Computed values

zinc blende GaN with Ca on 8.33% of the cation sites and Ge on 8.33% of the cation sites, stress-free, one quasi-random Ga40Ca4Ge4N48 cell / r²SCAN+rVV10 / Ga effective coordination number 4.0 / average bond length lav of Ga 1.949 Å / Ge effective coordination number 3.9 / average bond length lav of Ge 1.884 Å / Ca effective coordination number 4.0 / average bond length lav of Ca 2.237 Å
Hf₀.₅Zr₀.₅O₂ in the monoclinic P21/c phase with cation-site fractions of 3.12% Al and 3.12% Ga and a compensating O-site vacancy fraction of 1.56%, stress-free, one quasi-random Hf15Zr15AlGaO63 cell / r²SCAN+rVV10 / Ga effective coordination number 4.7 / average bond length lav of Ga 1.965 Å / O effective coordination number 3.4 / average bond length lav of O 2.117 Å
(Mg, Si) co-doped layered hexagonal GaN with 12.5% Mg and 12.5% Si on the cation sites, layers held flat, stress-free, one quasi-random Ga36Mg6Si6N48 cell / r²SCAN+rVV10 / Ga effective coordination number 3.8 / average bond length lav of Ga 1.954 Å / Si effective coordination number 4.0 / average bond length lav of Si 1.813 Å / Mg effective coordination number 4.3 / average bond length lav of Mg 2.072 Å
rock salt-type Al₀.₇₅Sc₀.₂₅N:Ga (33.3% of cations), stress-free, one quasi-random Al20Ga16Sc12N48 cell / r²SCAN+rVV10 / Ga effective coordination number 5.9 / average bond length lav of Ga 2.110 Å / Sc effective coordination number 5.9 / average bond length lav of Sc 2.172 Å / Al effective coordination number 5.9 / average bond length lav of Al 2.066 Å
layered hexagonal (held flat) GaN, clamped to the wurtzite phase's (0001) plane at +3% biaxial strain / r²SCAN+rVV10 / Ga effective coordination number 3.3 / average bond length lav of Ga 1.907 Å / N effective coordination number 3.3 / average bond length lav of N 1.907 Å
Mg-Ta co-doped wurtzite GaN with 4.17% Mg and 2.08% Ta on the cation sites, stress-free, one quasi-random Ga45Mg2TaN48 cell / r²SCAN+rVV10 / Ga effective coordination number 4.0 / average bond length lav of Ga 1.945 Å / Mg effective coordination number 4.0 / average bond length lav of Mg 2.039 Å / Ta effective coordination number 4.0 / average bond length lav of Ta 1.946 Å
wurtzite-structure GaN with 25% of its cation sites occupied by Fe, stress-free, one quasi-random Ga36Fe12N48 cell / r²SCAN+rVV10 (remark: an electronic state is unsure) / Ga effective coordination number 4.0 / average bond length lav of Ga 1.945 Å / Fe effective coordination number 4.0 / average bond length lav of Fe 1.971 Å / N effective coordination number 4.0 / average bond length lav of N 1.951 Å
h-BN-like GaN with 12.5% B substitution on the cation sublattice, layers constrained to be planar, stress-free, one quasi-random Ga42B6N48 cell / r²SCAN+rVV10 / Ga effective coordination number 3.4 / average bond length lav of Ga 1.904 Å / B effective coordination number 2.9 / average bond length lav of B 1.510 Å / N effective coordination number 2.7 / average bond length lav of N 1.776 Å
tetragonal (P42/nmc) Hf0.5Zr0.5O2 with Ga on 6.25% of the cation sites and compensating vacancies on 1.56% of the O sites, clamped to the polar phase's (111) plane at +3% biaxial strain, in its own lowest orientation, one quasi-random Hf15Zr15Ga2O63 cell / r²SCAN+rVV10 (remark: the tetragonal cell is distorted, and is tetragonal only on average) / Ga effective coordination number 4.2 / average bond length lav of Ga 1.904 Å / Hf effective coordination number 6.0 / average bond length lav of Hf 2.103 Å / Zr effective coordination number 6.6 / average bond length lav of Zr 2.158 Å
wurtzite-structure Ga₀.₇₅Sc₀.₂₅N with 8.33% of its cation sites occupied by La, stress-free, one quasi-random Ga32Sc12La4N48 cell / r²SCAN+rVV10 / Ga effective coordination number 4.0 / average bond length lav of Ga 1.965 Å / La effective coordination number 4.0 / average bond length lav of La 2.333 Å / Sc effective coordination number 4.0 / average bond length lav of Sc 2.091 Å
Mg-Ti co-doped wurtzite GaN with 8.33% Mg and 8.33% Ti on the cation sites, (0001) film at 0% biaxial strain, one quasi-random Ga40Mg4Ti4N48 cell / r²SCAN+rVV10 / Ga effective coordination number 4.0 / average bond length lav of Ga 1.945 Å / Mg effective coordination number 4.0 / average bond length lav of Mg 2.045 Å / Ti effective coordination number 4.0 / average bond length lav of Ti 1.928 Å
h-BN-like Ga₀.₇₅Sc₀.₂₅N with 12.5% Y substitution on the cation sublattice, layers constrained to be planar, stress-free, one quasi-random Ga30Sc12Y6N48 cell / r²SCAN+rVV10 / Ga effective coordination number 3.8 / average bond length lav of Ga 1.996 Å / Y effective coordination number 4.8 / average bond length lav of Y 2.249 Å / Sc effective coordination number 4.6 / average bond length lav of Sc 2.135 Å
h-BN-like Al₀.₆₇Sc₀.₃₃N with 50% Ga substitution on the cation sublattice, layers constrained to be planar, stress-free, one quasi-random Ga24Sc16Al8N48 cell / r²SCAN+rVV10 / Ga effective coordination number 4.2 / average bond length lav of Ga 2.003 Å / Al effective coordination number 4.2 / average bond length lav of Al 1.970 Å / Sc effective coordination number 4.7 / average bond length lav of Sc 2.121 Å
Be-Si co-doped wurtzite GaN with 16.7% Be and 16.7% Si on the cation sites, stress-free, one quasi-random Ga32Be8Si8N48 cell / r²SCAN+rVV10 / Ga effective coordination number 3.9 / average bond length lav of Ga 1.930 Å / Be effective coordination number 3.6 / average bond length lav of Be 1.774 Å / Si effective coordination number 3.9 / average bond length lav of Si 1.766 Å
Mg-Hf co-doped wurtzite GaN with 16.7% Mg and 16.7% Hf on the cation sites, stress-free, one quasi-random Ga32Mg8Hf8N48 cell / r²SCAN+rVV10 / Ga effective coordination number 3.9 / average bond length lav of Ga 1.955 Å / Mg effective coordination number 4.0 / average bond length lav of Mg 2.063 Å / Hf effective coordination number 4.0 / average bond length lav of Hf 2.042 Å
polar orthorhombic (Pca21) Hf0.5Zr0.5O2 with Ga on 12.5% of the cation sites and compensating vacancies on 3.12% of the O sites, (001) film at +2% biaxial strain, one quasi-random Hf14Zr14Ga4O62 cell / r²SCAN+rVV10 (remark: the polar phase is strongly distorted) / Ga effective coordination number 5.0 / average bond length lav of Ga 1.964 Å / Hf effective coordination number 6.1 / average bond length lav of Hf 2.119 Å / Zr effective coordination number 6.2 / average bond length lav of Zr 2.136 Å